Calculated properties

[DFT (r2SCAN)] monoclinic TiGeO4 [P21], 4/4 SL: mean interatomic distance between germanium and its 4 nearest neighbouring atoms = 1.748 angstrom, mean interatomic distance between titanium and its 4 nearest neighbouring atoms = 1.812 angstrom